| compound | space group | system | functional | remark | result | experiment |
|---|---|---|---|---|---|---|
| W3V2C2N3 | P-6m2, No. 187 | - | HSE06 | - | formation energy -0.48 eV per atom | - |
| GeSn3 | Cmme, No. 67 | - | r²SCAN+rVV10 | - | density of states within about 0.4 eV of the Fermi level 0.131 states/eV per atom | - |
| CdAgPO4 | I-4, No. 82 | - | r²SCAN0 | - | calculated band gap 4.05 eV | - |
| Rh2CuAl intermetallic | P4mm, No. 99 | - | r2SCAN | - | resistivity times mean free path, ρλ (in the basal plane) 6.417 10⁻¹⁶ Ω m²; resistivity times mean free path, ρλ (along c) 31.95 10⁻¹⁶ Ω m² | - |
| lead telluride PbTe | P6_3/mmc, No. 194 | +2.4% biaxial strain in the (11-20) plane, other dimensions held | HSE06 | - | calculated band gap 0.55 eV | unstrained PbTe (Fm-3m): band gap 0.31 eV (direct) |
| Pt3Ni2Ag intermetallic | P4/mmm, No. 123 | - | PET-OMat-S (machine-learned potential) | - | volume 14.4 Å³ per atom | - |
| Ba2ZnPb intermetallic | Fm-3m, No. 225 | - | PBEsol+D3(BJ) | - | volume 33.3 Å³ per atom | - |
| zinc nitride ZnN6 | C2, No. 5 | +3% uniaxial strain along [100] | r2SCAN | - | volume 14.2 Å³ per atom | - |
| Cd3Be3SeTe5 | P3m1, No. 156 | - | PBEsol | without LO-TO splitting | highest zone-center phonon frequency 485 cm⁻¹ | - |
| RbBTiO4 | F-43m, No. 216 | - | r2SCAN | - | density 3.199 g/cm³; mean distance to the nearest neighbour 1.752 Å; lattice constant a 7.560 Å; mean distance from the Rb site to its 4 nearest neighbours 3.110 Å | - |
| kawazulite (Bi2Te2Se) | - | +3.6% shear strain between [11-20] and [1-100] | GW (G0W0@r²SCAN) | - | calculated band gap 0.61 eV | unstrained Bi2Te2Se (R-3m): band gap 0.3 eV |
| BaYZn4 intermetallic | C2/m, No. 12 | - | r2SCAN | doubtful: two programs disagree under PBEsol | lattice constant b 8.194 Å; lattice constant c 4.075 Å | - |